Compound & Space group & Functional & Result \\
\hline
CsNi2S2 & I4/mmm, no. 139 & DFT-r2SCAN & cell volume per atom 20.7 Å³ per atom \\
Li2MgSn & F-43m & DFT-PBE & formation enthalpy -0.35 eV atom⁻¹ \\